Computed values

## ZrAuIn (space group P6$_3$mc), Hf$_{Zr}$ center, 1 in 12
HSE results
electronic density of states near the Fermi level (within about 0.4 eV): 0.228 states/eV per atom

## ordered GaAs$_{0.375}$Sb$_{0.625}$ (space group P1), V$_{As}^{0}$ center (site 1 of 3), 32-atom cell
HSE12 results
electronic density of states near the Fermi level (within about 0.4 eV): 0.077 states/eV per atom

## B2 TiRu, Fe$_{Ru}$ center, 1 in 16
HSE results
electronic density of states near the Fermi level (within about 0.4 eV): 0.161 states/eV per atom

## YIrSi (space group Pnma)
DFT-LDA results
electronic density of states near the Fermi level (within about 0.4 eV): 0.443 states/eV per atom

## Rh$_2$AgGa$_2$ (space group P4/mbm), V$_{Ag}^{0}$ center, 30-atom cell
HSE results
electronic density of states near the Fermi level (within about 0.4 eV): 0.295 states/eV per atom

## Nb$_2$Te (space group P4/nmm), H$_{i}^{0}$ center, 24-atom cell
HSE06+D3(BJ) results
electronic density of states near the Fermi level (within about 0.4 eV): 0.528 states/eV per atom

## infinite-layer SrCuO$_2$, Sb$_{Cu}$ center, 12.5% Sb
r²SCAN+SOC results
electronic density of states near the Fermi level (within about 0.4 eV): 0.171 states/eV per atom

## ordered Ta$_{0.4375}$Nb$_{0.5625}$ (space group Pm-3m), V$_{Ta}^{0}$ center (site 2 of 3), 32-atom cell
r²SCAN results
electronic density of states near the Fermi level (within about 0.4 eV): 1.159 states/eV per atom

## Hf$_3$Zr$_3$NbN$_8$ (space group R-3m), Hf$_{i}^{0}$ center, 30-atom cell
BLYP results
electronic density of states near the Fermi level (within about 0.4 eV): 0.293 states/eV per atom

## NbW$_2$Ge$_2$Si$_4$ (space group Fmm2), Hf$_{Nb}$ center, 1 in 4
r²SCAN+rVV10 results
electronic density of states near the Fermi level (within about 0.4 eV): 0.209 states/eV per atom

## Cu2CdGeSe2Te2 (space group Fmm2)
r²SCAN results
electronic density of states near the Fermi level (within about 0.4 eV): 0.095 states/eV per atom

## NiCu$_8$Al$_3$ (space group C2)
r²SCAN results
electronic density of states near the Fermi level (within about 0.4 eV): 0.339 states/eV per atom

## ordered Ta$_{0.375}$Nb$_{0.625}$N (space group P-6m2), Mo$_{Ta}$ center (site 1 of 2), 16.7% Mo
r²SCAN results
electronic density of states near the Fermi level (within about 0.4 eV): 0.211 states/eV per atom

## Ca$_2$Rh$_3$As (space group R-3m), Au$_{Rh}$ center, 1 in 12
GGA-PBEsol results
electronic density of states near the Fermi level (within about 0.4 eV): 0.516 states/eV per atom

## ordered Zr$_{0.5}$Ti$_{0.5}$TaSi$_4$ (space group Amm2), H$_{i}^{0}$ center, 36-atom cell
GGA-PBEsol results
remark: doubtful: it relaxed to a cell whose proportions differ from the given one's by over 8%
electronic density of states near the Fermi level (within about 0.4 eV): 0.424 states/eV per atom

## Cr$_3$Fe$_3$GeAs$_2$ (space group P31m), Mn$_{Fe}$ center, 1 in 9
r²SCAN results
electronic density of states near the Fermi level (within about 0.4 eV): 0.952 states/eV per atom
spin polarisation in the vicinity of the Fermi level: -6.47 %
M$_{tot}$ per cell: 42.08 Bohr magnetons
max. atomic spin moment m$_s$: 2.872 Bohr magnetons

## YScPd2 (space group Immm)
r²SCAN results
electronic density of states near the Fermi level (within about 0.4 eV): 0.628 states/eV per atom

## Ca$_2$Cu$_4$GeAs$_3$ (space group C222), P$_{As}$ center (4-fold site), 1 in 9
DFT-LDA results
electronic density of states near the Fermi level (within about 0.4 eV): 0.286 states/eV per atom

## Ir$_6$Zn$_5$Ge (space group Cmmm)
r²SCAN+SOC results
electronic density of states near the Fermi level (within about 0.4 eV): 0.461 states/eV per atom

## ZrCoZn$_4$ (space group Pmma), Zn$_{Co}^{0}$ center, 24-atom cell
GGA-PBEsol results
electronic density of states near the Fermi level (within about 0.4 eV): 0.479 states/eV per atom

## Al$_4$NPAs$_2$ (space group Pmm2), As$_{Al}^{0}$ center (next to 1 N), 32-atom cell
r²SCAN results
electronic density of states near the Fermi level (within about 0.4 eV): 0.021 states/eV per atom

## Ti$_4$N$_3$ (space group I4/mmm)
GGA-PBEsol results
electronic density of states near the Fermi level (within about 0.4 eV): 0.527 states/eV per atom
Hill shear modulus: 132.1 GPa
Young's modulus (Voigt–Reuss–Hill average): 336.8 GPa
single-crystal elastic constant C11: 427.7 GPa
single-crystal elastic constant C12: 201.9 GPa
single-crystal elastic constant C13: 132.7 GPa

## V$_6$IrAl (space group Pm-3), Ir$_{Al}^{0}$ center, 32-atom cell
r²SCAN results
electronic density of states near the Fermi level (within about 0.4 eV): 0.875 states/eV per atom

## L12 CrPt3 (space group Pm-3m), Ga substituting for Cr, 1 in 8
N12 results
electronic density of states near the Fermi level (within about 0.4 eV): 1.127 states/eV per atom
spin polarisation in the vicinity of the Fermi level: 54.11 %
M$_{tot}$ per cell: 18.56 Bohr magnetons
max. atomic spin moment m$_s$: 2.614 Bohr magnetons